First-principles data

r2SCAN+rVV10 run on hydroxylated monoclinic HfO2(-111), with 2.3 terminal OH and 2.3 bridging OH per nm², surface Hf atom (bonded to 6 O, and to C of the adsorbate; 1.6 Å below the adsorbate-free surface's top heavy atom) beside the adsorbed product of the step O-H* + AlMe3 → O-AlMe2* + CH4, coverage 0.76 per nm² (remark: the product may have lower forms) finished: distance from Hf to its nearest bonded O neighbour = 2.02 Å, maximum Hf–O bond length = 2.26 Å, Hf–C bond length to the adsorbate = 2.85 Å